crystal, case, functional, remark, result
a-Si3N4 with 4.3 NH2/nm² and 4.3 NH/nm², "reaction [C5H7O2]* + Ru(chd)(CO)3 → [C5H7O2]Ru(chd)(CO)2* + CO (Ru(chd)(CO)3 = tricarbonyl(1,3-cyclohexadiene)ruthenium) at a full inhibitor layer of acetylacetone (enol) (bound by Hacac + NH2* → C5H7O2* + NH3; 3.4 per nm²), in-plane cell area 1.16 nm², pressure of the gas 10 Pa", transition-state theory on optB88-vdW//r²SCAN+rVV10, not checked against measurements; its edge-sharing tetrahedra may be unusually reactive; one patch of a glass that a learned potential made; the slab has a lower form; with estimated vibrations, "Arrhenius desorption energy E_des of the gaseous product, T = 250 °C 0.20 eV; lg(k_des/s⁻¹) for gaseous product desorption, T = 250 °C 12.0"
amorphous SiO2 with 4.1 OH/nm², "reaction O-H* + GaCl3 → O-GaCl2* + HCl, in-plane cell area 1.45 nm², pressure of the gas 10 Pa", transition-state theory on r²SCAN+rVV10, not checked against measurements; one patch of a glass that a learned potential made; the reference surface relaxed to a lower form; the slab has a lower form, "Arrhenius desorption energy E_des of the gaseous product, T = 250 °C 0.33 eV; lg(A/s⁻¹), desorption of the gaseous product, T = 250 °C 15.5; lg(k_des/s⁻¹) for gaseous product desorption, T = 250 °C 12.3"